Computed values

| crystal | system | theory | remark | result |
|---|---|---|---|---|
| regular O atom near the a-HfO2/a-InGaZnO4 interface | 0.7 Å into the amorphous InGaZnO4 from interface 1, total charge +1, reaction: O-H → H on another O, sought towards the channel's middle | HISS | one path at one site in one model; not checked against measurements | energy barrier from the initial state to the transition state 0.79 eV; reverse energy barrier 0.77 eV; energy difference between final and initial states, E_f − E_i 0.02 eV |
| a regular Si-O bond near the interface of amorphous SiO2 on amorphous InGaZnO4 (model 2) | 2.1 Å into the amorphous SiO2 from interface 1, total charge 0, reaction: Si-O + H2 → Si-H + H-O | DFT-HSE06 | one path at one site in one model; may include a change elsewhere in the stack; the reactants have a lower arrangement; not checked against measurements | energy barrier from the initial state to the transition state 2.45 eV; energy difference between final and initial states, E_f − E_i 1.52 eV |